Computed values

tetragonal Nb3B2(1 0 0) slab [P4/mbm, #127] | DFT-r2SCAN | surface energy 3.3 J/m²
A15 IrNb3(3 1 0) slab | DFT-r2SCAN | surface energy 2.8 J/m²
Li2Ti3O6 [Fddd], wavelength: 633, thickness: 10 | PBEsol, for the best-conducting or the mean polarisation | energy of the lowest plasmon for the best-conducting or the mean polarisation 1.87 eV
orthorhombic AlZnPS [Pmm2, #25] | r²SCAN+rVV10 | shear modulus 43 GPa | Young's modulus 109 GPa
orthorhombic Ru2W [Cmcm, #63] | r²SCAN+rVV10 | net moment 0.0 μB per atom
TiSe3 [P21/m], (10-3) surface | r²SCAN+rVV10 | surface energy 0.2 J/m²
SrCu2Sb2 [P4/nmm], (110) surface | r²SCAN+rVV10 | work function 3.9 eV
tetragonal SnHgAg2Te4 [I-42m, #121] | DFT-HSE06 | calculated least direct gap 0.27 eV